Calculated properties

| Compound | Symmetry | Case | Theory | Lowest plasmon energy (DMFT, best-conducting or mean polarization) [eV] |
|---|---|---|---|---|
| Li8Ti3TaN8 | P-3m1 | double counting: following, bands: r2scan, kelvin: 600, wavelength: 5000 | r2SCAN+DMFT at 600 K with no U on the anions, paramagnetic | 1.07 |
| Sc4TaN5 | C2/m | double counting: following, bands: r2scan, kelvin: 600, wavelength: 633 | r2SCAN+DMFT at 600 K with no U on the anions, paramagnetic | 2.20 |
| OsO2 | P42/mnm | double counting: following, kelvin: 600, wavelength: 633 | r2SCAN+DMFT at 600 K with no U on the anions, paramagnetic | 2.50 |